Calculated properties

crystal & symmetry & case & method & ionization energy [eV] \\
\hline
FrTlCl3 & - & (110) film, about 8 Å thick, with Br for the outermost Cl & PBEsol & 6.35 \\
Cd3Hg2SeTe4 & Imm2 & (100) surface, 9.1 Å film & vdW-DF3-opt2 & 5.30 \\